| compound | system | method | remark | A_iso(17O) of the atom with the highest spin population, q = +1 [MHz] |
|---|---|---|---|---|
| near-interface O interstitial in the o-HfO2(100)/a-SiO2 stack | 1.2 Å inside a-SiO2 from interface 1, coordinated by 2 O (q = +2) or by 1 Hf and 1 Si (q = -2) | HSE | one site in one model; the defect moves or rebonds away from this site; its depth differs with its charge; this method missed its lab check | -53.8 |